| Compound | Space group | Case | Theory | Result |
|---|---|---|---|---|
| body-centered cubic rubidium | - | - | BEEF-vdW | N(E) within ~0.2 eV of E_F 0.908 states/eV per atom; mean carrier speed at the Fermi energy 7.413 10⁵ m/s |
| cubic MgSc3O | Pm-3m, No. 221 | +1.5% shear, axes [110] and [001] | DFT (PBEsol) | N(E) within ~0.2 eV of E_F 0.559 states/eV per atom; strain energy 0.945 meV/atom; σ_shear 1.146 GPa |
| ScZrN2 | P4/mmm | - | HSE06 hybrid DFT | N(E) within ~0.2 eV of E_F 0.184 states/eV per atom; mean carrier speed at the Fermi energy 10.47 10⁵ m/s |
| tetragonal TaAu3Zn2 | P4/mmm, No. 123 | in the unit cell of TaCu3Zn2 | vdW-DF-C09 | N(E) within ~0.2 eV of E_F 0.329 states/eV per atom |
| trigonal La2Cu | P-3m1, No. 164 | - | SOGGA | N(E) within ~0.2 eV of E_F 1.046 states/eV per atom; Drude plasma energy ħω_p along the c axis 4.122 eV; c-axis resistivity–mean free path product 12.65 10⁻¹⁶ Ω m² |
| L21 MnRh2Ti | - | in the unit cell of MnRh2Ga | r2SCAN meta-GGA | N(E) within ~0.2 eV of E_F 0.300 states/eV per atom; spin polarisation in the vicinity of the Fermi level 9.42 %; largest local magnetic moment (spin contribution) 3.998 μ_B |
| trigonal Sn2SSeTe2 | P3m1, No. 156 | ε_biax = +2% in the (0001) plane, all other strains zero | r2SCAN+rVV10 | N(E) within ~0.2 eV of E_F 0.180 states/eV per atom; strain energy 7.868 meV/atom; mean in-plane normal stress in the tension-positive convention 2.241 GPa |
| trigonal LiSrZnF6 | P312, No. 149 | under biaxial strain of +0.75% in the (0001) plane | DFT (PBEsol) | N(E) within ~0.2 eV of E_F 1.054 states/eV per atom; strain energy 0.391 meV/atom; mean in-plane normal stress in the tension-positive convention 0.574 GPa |